Calculated properties

| Formula | Symmetry | Case | Functional | Remark | Result |
|---|---|---|---|---|---|
| Ti4CN | No. 13 | - | SevenNet-0 (machine-learned potential) | - | average volume per atom 13.0 Å³ per atom |
| HfBaO2S | No. 123 | - | MACE-MPA-0 (machine-learned potential) | - | VRH shear modulus G 55.55 GPa; Young's modulus E in the Hill approximation 140.3 GPa; second-order elastic constant C11 219.4 GPa; second-order elastic constant C12 108.0 GPa; second-order elastic constant C13 37.59 GPa; second-order elastic constant C33 135.0 GPa |
| InLa3O | No. 221 | at the lattice parameters of Pr3InO | DFT (PBEsol) | - | VRH Poisson's ratio 0.297; polycrystalline longitudinal sound velocity 4.746 km s⁻¹; transverse sound velocity vt of the polycrystalline aggregate 2.548 km s⁻¹; Debye temperature from elastic wave velocities 299.8 K |
| PdNi7 | No. 225 | - | MACE-MPA-0 (machine-learned potential) | - | lowest optical phonon frequency at Γ (imaginary shown as negative) 114.9 cm⁻¹ |
| ordered Na0.75Li0.25I | No. 215 | - | PW91 | - | average volume per atom 42.5 Å³ per atom |
| BiHg2Br | No. 156 | - | PET-OMAD-S (machine-learned potential) | - | average volume per atom 31.3 Å³ per atom |
| SnPbO2 | - | two-dimensional structure, +2% equibiaxial in-plane strain | LAK | doubtful | ionization energy 5.83 eV |
| ordered Ge0.2Si0.8 | No. 160 | +1% uniaxial strain parallel to [0001] | DFT (PBEsol) | - | electron effective mass 0.27 m_0 |
| cubic perovskite AlYO3 | - | - | PBE0@PBE | - | computed E_gap 5.42 eV |
| L10 CuNi | P4/mmm | +1% uniaxial strain along [100] | PET-MAD-S 1.6 (machine-learned potential) | - | energy relative to the unstrained structure 0.628 meV atom⁻¹; uniaxial stress (+ tensile, − compressive) 1.840 GPa |
| GaAlN2 | P3m1 | -1.6% biaxial strain in the (0001) plane | r2SCAN meta-GGA | - | computed E_gap 3.10 eV |
| Bi2SeTe2 | - | two-dimensional structure | DFT (PBE) | - | lattice parameter a 4.349 Å; average nearest-neighbor distance ⟨dNN⟩ 3.045 Å; thickness d from the bottommost to the topmost atom 7.438 Å; shortest Bi nearest-neighbour distance 2.906 Å; maximum first-shell bond length around bismuth 3.278 Å |
| GaAl2NP2 | No. 156 | - | DFT (PBE) | - | lattice parameter a 3.684 Å; lattice parameter c 9.014 Å; mass density 3.130 g/cm^3; average nearest-neighbor distance ⟨dNN⟩ 2.154 Å; shortest Ga nearest-neighbour distance 2.202 Å; maximum first-shell bond length around gallium 2.361 Å |
| ordered Ge0.875Si0.125C | No. 156 | -0.8% equibiaxial strain in (0001) | rev-vdW-DF2 | - | lattice parameter a 2.965 Å; lattice parameter c 26.72 Å; mass density 5.161 g/cm^3; average nearest-neighbor distance ⟨dNN⟩ 1.884 Å; shortest Si nearest-neighbour distance 1.824 Å; maximum first-shell bond length around silicon 1.912 Å |
| ordered AlSe0.5S0.5 | No. 160 | ordered R3m structure with 0% unlike-atom pairs | PBE+D3(BJ) | - | lattice parameter a 3.637 Å; lattice parameter c 47.93 Å; mass density 2.994 g/cm^3; average nearest-neighbor distance ⟨dNN⟩ 2.382 Å |
| Y2O2Se | P-3m1 | -2% uniaxial strain along [0001] | DFT (PBEsol) | - | average volume per atom 16.6 Å³ per atom |